Simulation summary

Crystal	Functional	Valence offset (film less substrate) [eV]	Conduction offset (film less substrate) [eV]
Ca2V2O7(101) deposited on ZnSiN2(010)	r²SCAN+rVV10 with HSE06 band edges	-0.68	-1.05
TiO2(101) [I41/amd] deposited on BaTiSi3O9(11-20)	r²SCAN+rVV10 with HSE06 band edges	0.70	-0.78
KMgF3(110) deposited on SiGe(110)	r²SCAN+rVV10 with HSE06 band edges	-7.40	1.39
R-3m CsICl2(01-12) on R-3m AgScO2(0001)	r²SCAN+rVV10 with HSE06 band edges	-0.69	-1.01